DFT results

tantalum mononitride (TaN) (space group P-6m2, no. 187), interstitial S diffusion, direction of highest diffusivity, parallel to the (001) plane, at equilibrium S replaces one N and pushes it off its site | r2SCAN+rVV10 + harmonic transition-state theory on rescaled r2SCAN geometries and vibrations (remark: not checked against measurements; the small cell strains the interstitial, raising its energy; the small cell strains the saddle, raising its energy; a lower path may have been missed; most of the impurity would be trapped at vacancies, so a measured diffusivity would be lower) | log10 diffusivity (m²/s, T = 100 °C) -73.4 | log10 diffusivity (m²/s, T = 400 °C) -43.7 | log10 diffusivity (m²/s, T = 800 °C) -30.0 | apparent activation energy of the diffusion coefficient at 400 °C 4.93 eV | base-10 logarithm of the Arrhenius prefactor for diffusion in m²/s at 400 °C -6.8